{"formula": "Y2Hf2GeSi", "sg": "P4mm", "xc": "PET-OMat-S (machine-learned potential)", "G_VRH [GPa]": 40.05, "Young's modulus E in the Hill approximation [GPa]": 103.8, "single-crystal elastic constant C11 [GPa]": 116.5, "single-crystal elastic constant C12 [GPa]": 80.47, "single-crystal elastic constant C13 [GPa]": 53.57, "single-crystal elastic constant C33 [GPa]": 152.4}
{"formula": "Cu3Sn", "sg": "P63/mmc", "xc": "BEEF-vdW", "frequency of the lowest Γ-point optical mode (negative values denote imaginary frequencies) [cm⁻¹]": 82.68}
{"formula": "ScHf5", "sg": "P-62m", "xc": "hybrid DFT (HSE06)", "mean atomic volume [Å³ per atom]": 23.0}
{"formula": "La3Au2Zn", "sg": "P4/mmm", "xc": "DFT (PBEsol)", "computed bandgap energy [eV]": 0.00}